{"compound": "orthorhombic HfO8Zr3", "space_group": "#38", "system": "+3% biaxial strain parallel to (010)", "method": "PBEsol", "energy relative to the unstrained structure [meV atom⁻¹]": 15.59, "⟨σ_∥⟩ (tension positive) [GPa]": 7.195}
{"compound": "ScGaP2O8", "space_group": "P-4", "system": "+1% biaxial strain in the (001) plane", "method": "HSEsol", "remark": "doubtful: it includes the strain energy of another functional's geometry", "energy relative to the unstrained structure [meV atom⁻¹]": 0.023}
{"compound": "monoclinic AlAs4Ga3", "space_group": "#6", "system": "+2% biaxial strain parallel to (001)", "method": "PET-OMAD-S (machine-learned potential)", "energy relative to the unstrained structure [meV atom⁻¹]": 8.352, "⟨σ_∥⟩ (tension positive) [GPa]": 2.815}
{"compound": "monoclinic Al2As3Ga4P3", "space_group": "#8", "system": "+1% strain applied along the [010] axis", "method": "GFN1-xTB (tight binding)", "energy relative to the unstrained structure [meV atom⁻¹]": 0.632, "uniaxial stress (tension positive) [GPa]": 0.904}
{"compound": "Y2InGaO6", "space_group": "R3", "system": "+3% shear strain between [1-100] and [0001]", "method": "PET-MAD-S 1.6 (machine-learned potential)", "energy relative to the unstrained structure [meV atom⁻¹]": 2.444, "shear stress τ [GPa]": 2.010}
{"compound": "rhombohedral C2HfSi", "space_group": "#160", "system": "+1% biaxial strain parallel to (0001)", "method": "rev-vdW-DF2", "energy relative to the unstrained structure [meV atom⁻¹]": 2.628, "⟨σ_∥⟩ (tension positive) [GPa]": 3.130}
{"compound": "Hf2W2N5", "space_group": "C2/m", "system": "+3% biaxial strain in the (001) plane", "method": "PET-OMat-S (machine-learned potential)", "energy relative to the unstrained structure [meV atom⁻¹]": 27.51, "⟨σ_∥⟩ (tension positive) [GPa]": 12.38}
{"compound": "trigonal S3SeSnTi", "space_group": "#156", "system": "+1.6% biaxial strain parallel to (0001)", "method": "MACE-MPA-0+D3(BJ) (machine-learned potential)", "energy relative to the unstrained structure [meV atom⁻¹]": 5.107, "⟨σ_∥⟩ (tension positive) [GPa]": 2.308}
{"compound": "triclinic O2Si", "space_group": "#1", "system": "-0.5% biaxial strain parallel to (001)", "method": "PBEsol", "energy relative to the unstrained structure [meV atom⁻¹]": 0.307, "⟨σ_∥⟩ (tension positive) [GPa]": -0.413}
{"compound": "Sn3SiO8", "space_group": "R-3", "system": "+3% uniaxial strain along [11-20]", "method": "PBE", "energy relative to the unstrained structure [meV atom⁻¹]": 7.851, "uniaxial stress (tension positive) [GPa]": 8.061}
{"compound": "hexagonal SZn", "system": "-2.4% biaxial strain parallel to (0001)", "method": "Stillinger-Weber (force field)", "energy relative to the unstrained structure [meV atom⁻¹]": 9.975, "⟨σ_∥⟩ (tension positive) [GPa]": -4.023}
{"compound": "Fe2PtMn9", "space_group": "P4/mmm", "system": "+3% uniaxial strain along [100]", "method": "SevenNet-0 (machine-learned potential)", "energy relative to the unstrained structure [meV atom⁻¹]": 1.392, "uniaxial stress (tension positive) [GPa]": 1.358}
{"compound": "hexagonal CuK5Se3", "space_group": "#189", "system": "-1.5% biaxial strain parallel to (0001)", "method": "PET-OMat-S (machine-learned potential)", "energy relative to the unstrained structure [meV atom⁻¹]": 2.581, "⟨σ_∥⟩ (tension positive) [GPa]": -0.790}
{"compound": "SeTeW", "system": "two-dimensional (2D) nanosheet, +1% equibiaxial in-plane strain", "method": "PET-OMat-S (machine-learned potential)", "energy relative to the unstrained structure [meV atom⁻¹]": 2.619, "mean in-plane 2D stress (positive = tensile) [N/m]": 1.205}
{"compound": "cooperite (PtS)", "system": "+3% biaxial strain parallel to (100)", "method": "r2SCAN", "energy relative to the unstrained structure [meV atom⁻¹]": 30.70, "⟨σ_∥⟩ (tension positive) [GPa]": 8.452}
{"compound": "trigonal AlGaInN3", "space_group": "#156", "system": "-2.25% biaxial strain in (0001), no Poisson relaxation", "method": "PBE", "energy relative to the unstrained structure [meV atom⁻¹]": 16.18, "⟨σ_∥⟩ (tension positive) [GPa]": -9.274}
{"compound": "monoclinic GeSi3", "space_group": "#10", "system": "-1.6% biaxial strain parallel to (100)", "method": "GFN1-xTB (tight binding)", "energy relative to the unstrained structure [meV atom⁻¹]": 6.186, "⟨σ_∥⟩ (tension positive) [GPa]": -2.788}
{"compound": "orthorhombic FeRhSc", "space_group": "#74", "system": "+3% biaxial strain in (001), no Poisson relaxation", "method": "PBE", "remark": "doubtful", "energy relative to the unstrained structure [meV atom⁻¹]": 23.13}
{"compound": "orthorhombic Mo2SSe3", "space_group": "#44", "system": "+1% biaxial strain parallel to (010)", "method": "PET-OMAD-S+D3(BJ) (machine-learned potential)", "energy relative to the unstrained structure [meV atom⁻¹]": 2.695, "⟨σ_∥⟩ (tension positive) [GPa]": 2.361}
{"compound": "monoclinic Al2GaIn3N6", "space_group": "#8", "system": "-1% strain applied along the [100] axis", "method": "PET-OMat-S (machine-learned potential)", "energy relative to the unstrained structure [meV atom⁻¹]": 0.866, "uniaxial stress (tension positive) [GPa]": -2.053}
{"compound": "Ti3SeS2", "space_group": "Cm", "system": "+1.6% uniaxial strain along [100], other dimensions held", "method": "PBEsol", "energy relative to the unstrained structure [meV atom⁻¹]": 3.896, "uniaxial stress (tension positive) [GPa]": 5.073}
{"compound": "CSeW", "system": "two-dimensional (2D) nanosheet, +3% equibiaxial in-plane strain", "method": "PBEsol", "energy relative to the unstrained structure [meV atom⁻¹]": 20.43, "mean in-plane 2D stress (positive = tensile) [N/m]": 3.879}
{"compound": "NbO2", "space_group": "C2/m", "system": "-3% uniaxial strain along [001]", "method": "PBE", "energy relative to the unstrained structure [meV atom⁻¹]": 6.647, "uniaxial stress (tension positive) [GPa]": -5.023}
{"compound": "triclinic Al2GaInOS5", "space_group": "#1", "system": "-1.5% biaxial strain parallel to (001)", "method": "SevenNet-l3i5 (machine-learned potential)", "energy relative to the unstrained structure [meV atom⁻¹]": 3.450, "⟨σ_∥⟩ (tension positive) [GPa]": -1.911}